tetragonal bismuth oxytelluride (Bi<sub>2</sub>O<sub>2</sub>Te) (space group No. 139) by MACE-MPA-0 (machine-learned potential) → volume 21 Å³ per atom
Co3NiSi8 (space group C2/m), neutral Co vacancy (site 2 of 2), 36-atom cell, from the pure elements by GGA-PBEsol → defect formation energy 2.7 eV
trigonal Au<sub>2</sub>ZnSiO<sub>4</sub> (space group No. 164), P<sub>O</sub> (3-fold site), 1/16 substitution by SCAN (remark: doubtful) → density of states within about 0.4 eV of the Fermi level 0.388 states/eV per atom
rhombohedral ordered YTe<sub>0.5</sub>Se<sub>0.5</sub> (space group No. 166), neutral Va<sub>Se</sub>, supercell size: 28 atoms by GGA-PBEsol → mean outward shift of the defect site's first shell of neighbours -0.065 Å, largest shift of a host atom 0.078 Å